{"formula": "A15 Nb3Rh", "case": "substitutional Cu impurity at the Rh site, 1 out of 8", "xc": "DFT-PBEsol", "substitution energy [eV]": 1.39}
{"formula": "La2Co5B4", "sg": "Fmmm", "case": "substitutional Zn impurity at the Co site (site 2 of 3), 1 out of 15", "xc": "PET-OMat-S (machine-learned potential)", "substitution energy [eV]": 1.61}
{"formula": "Co2ZrSi2", "sg": "I4/mmm", "case": "substitutional Bi impurity at the Zr site, 1 out of 5", "xc": "MACE-MPA-0 (machine-learned potential)", "substitution energy [eV]": 4.43}
{"formula": "Sr4BiTe3", "sg": "Pm-3m", "case": "substitutional S impurity at the Te site, 1 out of 12", "xc": "PET-MAD-S 1.6 (machine-learned potential)", "substitution energy [eV]": -0.45}
{"formula": "Mg2VO4", "sg": "Fd-3m", "case": "Li substituting for V, 1 in 4", "xc": "DFT-r2SCAN", "substitution energy [eV]": 3.29}
{"formula": "molybdenum monophosphide (MoP)", "sg": "P3m1", "case": "substitutional Ca impurity at the Mo site, 1 out of 18", "xc": "DFT-r2SCAN", "substitution energy [eV]": 1.55}
{"formula": "Sc4Ge2Sb", "sg": "I-42d", "case": "Ga substituting for Sb, 1 in 4", "xc": "DFT-PBEsol", "substitution energy [eV]": 0.87}
{"formula": "kusachiite (bismuth cuprate)", "case": "substitutional Ni impurity at the Bi site, 1 out of 8", "xc": "WC", "remark": "not the ground state; doubtful: it includes the strain energy of another functional's geometry", "substitution energy [eV]": 1.79}